K2NaAs (potassium sodium arsenide) in P63/mmc by r²SCAN+rVV10 -> G-modulus 12 GPa, Young's modulus E 30 GPa
ScSbTe3 in Pnma by r2SCAN -> G-modulus 12 GPa, Young's modulus E 30 GPa
iron tellurate (Fe2TeO6) in Pbcn by r²SCAN+U -> G-modulus 95.9 GPa, Young's modulus E 248 GPa
La2Al7 intermetallic in P-3m1 by r2SCAN -> G-modulus 47 GPa, Young's modulus E 116 GPa
Ba5Sb2O2 in P4/mmm by r²SCAN+rVV10 -> G-modulus 17 GPa, Young's modulus E 46 GPa
NaClF4 in I4/mcm by r2SCAN -> G-modulus 19 GPa, Young's modulus E 47 GPa
calcio-olivine (C2S) by r2SCAN -> G-modulus 53 GPa, Young's modulus E 135 GPa [experiment: Ca2SiO4 (phase not stated): Young's modulus 140 GPa]
chalcopyrite BeSnAs2 by r2SCAN -> G-modulus 47 GPa, Young's modulus E 114 GPa
MgCd2ZnTe4 (magnesium cadmium zinc telluride) in I-4 by r²SCAN+rVV10 -> G-modulus 16 GPa, Young's modulus E 42 GPa
Be2TeSe in I-42d by r²SCAN+rVV10 -> G-modulus 49 GPa, Young's modulus E 120 GPa
Mg11Mn2O13 (magnesium manganese oxide) in Immm by r²SCAN+U -> G-modulus 120 GPa, Young's modulus E 290 GPa
Lu2Mo4O15 in P21/c by r2SCAN -> G-modulus 32 GPa, Young's modulus E 79 GPa
olivine lithium nickel phosphate by r²SCAN+U -> G-modulus 68 GPa, Young's modulus E 170 GPa
Ti6O2N in P-31m by r2SCAN -> G-modulus 102 GPa, Young's modulus E 263 GPa
Sr3AsP2 in P-62m by r2SCAN -> G-modulus 27 GPa, Young's modulus E 68 GPa
Na2MgH4 (sodium magnesium hydride) in I4/mmm by r²SCAN+rVV10 -> G-modulus 26 GPa, Young's modulus E 62 GPa